Computed values

a near-interface V_Ga at Al2SiO5/GaN(0001) (d = 3.5 Å from interface 1 into GaN, (0001) Ga-face of GaN abutting Al2SiO5, NN: 4 N) was studied in DFT-HSE06 (remark: one site in one model; this method missed its lab check), where its defect level above the GaN VBM for a change of charge from -2 to -3 with atoms frozen in the initial-state geometry equals 3.09 eV, its E_relax after vertical transition (-2 → -3) equals 0.69 eV, its defect level above the GaN VBM for a change of charge from -3 to -2 with atoms frozen in the initial-state geometry equals 1.82 eV, its E_relax after vertical transition (-3 → -2) equals 0.59 eV and its configuration coordinate displacement ΔQ for the -2/-3 transition equals 1.8 amu^½ Å.

Within DFT-HSE06, Ga vacancy (V_Ga) near the heterojunction of pseudomorphic Al0.25Ga0.75N with GaN(0001) (1.6 Å into GaN from interface 2, N-face GaN (000-1) / Al0.25Ga0.75N, 4-fold N coordination) (remark: one site in one model; this method missed its lab check) is found to have a defect level above the GaN VBM for a change of charge from 0 to -1 with atoms frozen in the initial-state geometry of 1.91 eV, an E_relax after vertical transition (0 → -1) of 0.58 eV, a defect level above the GaN VBM for a change of charge from -1 to 0 with atoms frozen in the initial-state geometry of 0.86 eV, an E_relax after vertical transition (-1 → 0) of 0.47 eV and a configuration coordinate displacement ΔQ for the 0/-1 transition of 1.7 amu^½ Å.